Simulation summary

crystal	symmetry	case	method	remark	result
LiRh$_3$	Imm2, No. 44	-	RPBE	not checked against measurements	specific Sharvin conductance, (001) plane 0.997 ×10¹⁵ S/m²; specific Sharvin conductance, (100) plane 1.34 ×10¹⁵ S/m²; specific Sharvin conductance, (010) plane 0.785 ×10¹⁵ S/m²; specific Sharvin conductance, (110) plane 1.32 ×10¹⁵ S/m²; specific Sharvin conductance, (101) plane 1.27 ×10¹⁵ S/m²; specific Sharvin conductance, (011) plane 0.990 ×10¹⁵ S/m²
ReCoB	Pnma, No. 62	-	RPBE	not checked against measurements; the lattice has imaginary phonons at 295 K in one or more functionals	specific Sharvin conductance, (111) plane 0.618 ×10¹⁵ S/m²; direction-averaged specific Sharvin conductance 0.524 ×10¹⁵ S/m²
LiIr3	Imm2	-	r²SCAN	not checked against measurements	specific Sharvin conductance, (111) plane 1.10 ×10¹⁵ S/m²; direction-averaged specific Sharvin conductance 0.971 ×10¹⁵ S/m²
HfAu$_3$	Pmmn, No. 59	a < b setting	GGA-PBEsol	not checked against measurements	specific Sharvin conductance, (111) plane 0.507 ×10¹⁵ S/m²; direction-averaged specific Sharvin conductance 0.527 ×10¹⁵ S/m²
TaIr	Pmma, No. 51	-	HSE	not checked against measurements; the lattice has imaginary phonons at 295 K in one or more functionals	specific Sharvin conductance, (111) plane 0.952 ×10¹⁵ S/m²; direction-averaged specific Sharvin conductance 0.826 ×10¹⁵ S/m²